First-principles data

formula  symmetry  system  method  maximum site-projected spin moment [Bohr magnetons]
trigonal NiBaO2  P3_121  parallel (FM) spin order  r2SCANh  1.651
Am$_{2}$O$_{2}$BrCl  P4mm  +3% (100) biaxial strain  HSE06  5.977